DFT results

When a free-standing 2D crystal of VSTe is calculated with PBEsol (remark: doubtful), the separation of the outermost nuclei along the surface normal is 3.184 Å, the unit-cell edge length a is 3.337 Å and the avg. NN distance at the V site (3 neighbors) is 2.328 Å.
When a sheet of CaH2O2 (-1.5% biaxial strain in its plane) is calculated with PBE, the separation of the outermost nuclei along the surface normal is 4.256 Å, the d_min(Ca–first shell) is 2.368 Å and the maximum distance from Ca to its first-shell neighbors is 2.368 Å.
When a free-standing 2D crystal of H2ZnO2 (+1% biaxial strain in its plane) is calculated with PBEsol, the separation of the outermost nuclei along the surface normal is 3.960 Å, the d_min(Zn–first shell) is 2.110 Å and the maximum distance from Zn to its first-shell neighbors is 2.110 Å.
When a free-standing 2D crystal of ordered TiSe0.25S1.75 (+1.5% uniaxial strain along a shortest lattice vector, other dimensions held) is calculated with PBEsol, the separation of the outermost nuclei along the surface normal is 3.029 Å.
We ran PBEsol on a free-standing 2D crystal of Li3InGa2S6 and found that its separation of the outermost nuclei along the surface normal is 2.700 Å, its unit-cell edge length a is 5.596 Å, its unit cell dimension b is 16.80 Å and its avg. NN distance at the In site (4 neighbors) is 2.509 Å.
When a free-standing 2D crystal of Ge4NH4Cl is calculated with PBEsol, the separation of the outermost nuclei along the surface normal is 4.121 Å, the unit-cell edge length a is 4.742 Å, the unit cell dimension b is 6.797 Å and the avg. NN distance at the H site (2 neighbors) is 1.776 Å.
When a free-standing 2D crystal of TlI is calculated with r²SCAN+rVV10 (remark: doubtful: two programs disagree under rev-vdW-DF2), the separation of the outermost nuclei along the surface normal is 3.529 Å.
We ran PBEsol on a free-standing 2D crystal of CaHCl and found that its separation of the outermost nuclei along the surface normal is 5.008 Å, its unit-cell edge length a is 3.652 Å and its avg. NN distance at the Cl site (8 neighbors) is 2.968 Å.